First-principles data

[TASK] CsRbS2 (space group Imm2): calculated energy band gap = 3.13 eV
[DFT (r2SCAN)] BaBi2O6 (space group P-31m): heat of formation = -1.50 eV/atom
[DFT (LDA)] Ti2Co3Al3 (space group P4mm), Al-site Zn (12-fold site), 1/12 substitution: DOS within ~0.4 eV of EF = 0.662 states/eV per atom
[hybrid DFT (HSE06)] Ga6NP3As2 (space group P1), neutral N-on-P antisite (site 2 of 3), 24-atom cell: calculated occupied-unoccupied gap = 0.103 eV
[DFT-PBEsol] B2 YAl (110) surface, slab thickness = 5.0 Å: surface formation energy = 1.20 J m-2
[DFT (r2SCAN)] Sc6Ir5Pt (010) surface (space group Cmmm), slab thickness = 19.9 Å: electron work function = 4.06 eV
[hybrid DFT (HSE06)] MgPbSnS3 (11-20) surface (space group P3m1), slab thickness = 4.0 Å: E_vac − E_CBM = 2.46 eV
[PBEsol+SOC] Mn3Sb, (111) film, about 9 Å thick, with Rh for the outermost Mn: electron work function = 4.51 eV